Compound & Symmetry & Functional & Aggregate compressional wave velocity VP [km/s] & Aggregate shear-wave velocity VS [km/s] & Debye temperature from elastic constants [K] \\
\hline
Zn3CdSSeTe2 & Cm, #8 & DFT (PBEsol) & 3.974 & 2.049 & 231.9 \\